First-principles data

At the r²SCAN0 level, carbon dioxide in Pbcn shows a calculated smallest direct gap of 9.476 eV. At the HSE06 hybrid DFT level, La3CuSnSe7 in P6_3 (ε_biax = +2% in the (0001) plane) shows a calculated smallest direct gap of 2.467 eV. According to SCAN0, In2ZrCl6 in P-31m (at 1.5 GPa) has a calculated smallest direct gap of 3.533 eV. At the RS-DDH level, zinc gallate spinel shows a calculated smallest direct gap of 5.146 eV. At the DFT-LDA level, MgLi2SnS4 in P-42m shows a calculated smallest direct gap of 1.728 eV. According to MS2, AsGaO3 in P4mm has a calculated smallest direct gap of 2.187 eV. At the evGW0@r²SCAN level, MoF6 in Pnma (+1.5% uniaxial strain along [001]) shows a calculated smallest direct gap of 8.214 eV. According to mTASK, GeH4 in C2/c has a calculated smallest direct gap of 3.208 eV. At the HSE06 hybrid DFT level, Ti4Ru6Bi2SbAs in Cm shows a calculated smallest direct gap of 0.857 eV. At the WC level, InBN2 in R3m shows a calculated smallest direct gap of 0.940 eV. According to GLLB-SC, Al2Ga3N3As2 in C2 has a calculated smallest direct gap of 2.068 eV. At the HISS+SOC level, lithium hexafluorohafnate in P-31m (pressure: 3 GPa) shows a calculated smallest direct gap of 11.24 eV. According to DFT (PBEsol), Pb2Y2ZnW2O12 in R-3 (ε_biax = +1% in the (0001) plane) has a calculated smallest direct gap of 2.435 eV. At the MN15 level, LuZnSbO in P4/nmm shows a calculated smallest direct gap of 2.388 eV. At the HSE06 hybrid DFT level, Mg3Cd2BeSe6 in P3m1 shows a calculated smallest direct gap of 2.299 eV. At the rSCAN level, CdTiN2 in Pna2_1 (at the lattice parameters of ZnTiN2) shows a calculated smallest direct gap of 3.241 eV.